{"formula": "gaseous TiMeF3", "case": "name: trifluoro(methyl)titanium", "xc": "binary-encounter-Bethe (BEB) theory on Hartree-Fock orbitals with an ωB97M-V threshold", "remark": "not checked against measurements; Hartree-Fock's electronic state may differ from DFT's", "electron-impact TICS at 100 eV [Å²]": 8.19, "electron-impact TICS at 200 eV [Å²]": 7.35, "electron-impact TICS at 500 eV [Å²]": 4.78, "electron-impact TICS at 1000 eV [Å²]": 3.03}
{"formula": "gaseous ZnH(OH)", "case": "name: hydrido(hydroxo)zinc", "xc": "binary-encounter-Bethe (BEB) theory on Hartree-Fock orbitals with an ωB97M-V threshold", "remark": "not checked against measurements", "electron-impact TICS at 100 eV [Å²]": 5.11, "electron-impact TICS at 200 eV [Å²]": 4.49, "electron-impact TICS at 500 eV [Å²]": 3.00, "electron-impact TICS at 1000 eV [Å²]": 1.96}
{"formula": "gaseous AsH2(OH)", "case": "name: hydroxyarsine", "xc": "binary-encounter-Bethe (BEB) theory on Hartree-Fock orbitals with an ωB97M-V threshold", "remark": "not checked against measurements", "electron-impact TICS at 100 eV [Å²]": 5.89, "electron-impact TICS at 200 eV [Å²]": 4.65, "electron-impact TICS at 500 eV [Å²]": 2.72, "electron-impact TICS at 1000 eV [Å²]": 1.64}
{"formula": "gaseous c-C6H12", "case": "name: cyclohexane", "xc": "binary-encounter-Bethe (BEB) theory on Hartree-Fock orbitals with an ωB97M-V threshold", "remark": "not checked against measurements", "electron-impact TICS at 100 eV [Å²]": 15.2, "electron-impact TICS at 200 eV [Å²]": 12.0, "electron-impact TICS at 500 eV [Å²]": 7.01, "electron-impact TICS at 1000 eV [Å²]": 4.24}
{"formula": "gaseous GeH2Me2", "case": "name: dimethylgermane", "xc": "binary-encounter-Bethe (BEB) theory on Hartree-Fock orbitals with an ωB97M-V threshold", "remark": "not checked against measurements", "electron-impact TICS at 100 eV [Å²]": 9.60, "electron-impact TICS at 200 eV [Å²]": 7.35, "electron-impact TICS at 500 eV [Å²]": 4.19, "electron-impact TICS at 1000 eV [Å²]": 2.51}
{"formula": "gaseous TaO2(OH)", "case": "name: hydroxodioxotantalum", "xc": "binary-encounter-Bethe (BEB) theory on Hartree-Fock orbitals with an ωB97M-V threshold", "remark": "not checked against measurements; Hartree-Fock's electronic state may differ from DFT's", "electron-impact TICS at 100 eV [Å²]": 8.65, "electron-impact TICS at 200 eV [Å²]": 7.42, "electron-impact TICS at 500 eV [Å²]": 4.64, "electron-impact TICS at 1000 eV [Å²]": 2.89}
{"formula": "gaseous AcOnBu", "case": "name: butyl acetate", "xc": "binary-encounter-Bethe (BEB) theory on Hartree-Fock orbitals with an ωB97M-V threshold", "remark": "not checked against measurements", "electron-impact TICS at 100 eV [Å²]": 16.9, "electron-impact TICS at 200 eV [Å²]": 13.9, "electron-impact TICS at 500 eV [Å²]": 8.34, "electron-impact TICS at 1000 eV [Å²]": 5.10}
{"formula": "gaseous TiCl3(OtBu)", "case": "name: (tert-butoxo)trichlorotitanium", "xc": "binary-encounter-Bethe (BEB) theory on Hartree-Fock orbitals with an ωB97M-V threshold", "remark": "not checked against measurements; Hartree-Fock's electronic state may differ from DFT's", "electron-impact TICS at 100 eV [Å²]": 22.8, "electron-impact TICS at 200 eV [Å²]": 18.3, "electron-impact TICS at 500 eV [Å²]": 10.8, "electron-impact TICS at 1000 eV [Å²]": 6.54}
{"formula": "gaseous BF2Br", "case": "name: bromodifluoroborane", "xc": "binary-encounter-Bethe (BEB) theory on Hartree-Fock orbitals with an ωB97M-V threshold", "remark": "not checked against measurements", "electron-impact TICS at 100 eV [Å²]": 6.62, "electron-impact TICS at 200 eV [Å²]": 5.57, "electron-impact TICS at 500 eV [Å²]": 3.46, "electron-impact TICS at 1000 eV [Å²]": 2.15}
{"formula": "gaseous CuFCl", "case": "name: chlorofluorocopper", "xc": "binary-encounter-Bethe (BEB) theory on Hartree-Fock orbitals with an ωB97M-V threshold", "remark": "not checked against measurements; Hartree-Fock's electronic state may differ from DFT's", "electron-impact TICS at 100 eV [Å²]": 6.71, "electron-impact TICS at 200 eV [Å²]": 5.81, "electron-impact TICS at 500 eV [Å²]": 3.79, "electron-impact TICS at 1000 eV [Å²]": 2.43}
{"formula": "gaseous SO2Cl", "case": "name: chlorodioxosulfur", "xc": "binary-encounter-Bethe (BEB) theory on Hartree-Fock orbitals with an ωB97M-V threshold", "remark": "not checked against measurements", "electron-impact TICS at 100 eV [Å²]": 7.53, "electron-impact TICS at 200 eV [Å²]": 6.34, "electron-impact TICS at 500 eV [Å²]": 3.89, "electron-impact TICS at 1000 eV [Å²]": 2.39}
{"formula": "gaseous CHF2I", "case": "name: difluoroiodomethane", "xc": "binary-encounter-Bethe (BEB) theory on Hartree-Fock orbitals with an ωB97M-V threshold", "remark": "not checked against measurements", "electron-impact TICS at 100 eV [Å²]": 8.37, "electron-impact TICS at 200 eV [Å²]": 6.81, "electron-impact TICS at 500 eV [Å²]": 4.12, "electron-impact TICS at 1000 eV [Å²]": 2.54}
{"formula": "gaseous GaCl3(NMe3)", "case": "name: trichloro(trimethylamine)gallium", "xc": "binary-encounter-Bethe (BEB) theory on Hartree-Fock orbitals with an ωB97M-V threshold", "remark": "not checked against measurements", "electron-impact TICS at 100 eV [Å²]": 20.7, "electron-impact TICS at 200 eV [Å²]": 16.6, "electron-impact TICS at 500 eV [Å²]": 9.88, "electron-impact TICS at 1000 eV [Å²]": 6.06}
{"formula": "gaseous Si(CH2tBu)F3", "case": "name: trifluoro(neopentyl)silane", "xc": "binary-encounter-Bethe (BEB) theory on Hartree-Fock orbitals with an ωB97M-V threshold", "remark": "not checked against measurements", "electron-impact TICS at 100 eV [Å²]": 16.9, "electron-impact TICS at 200 eV [Å²]": 14.2, "electron-impact TICS at 500 eV [Å²]": 8.71, "electron-impact TICS at 1000 eV [Å²]": 5.38}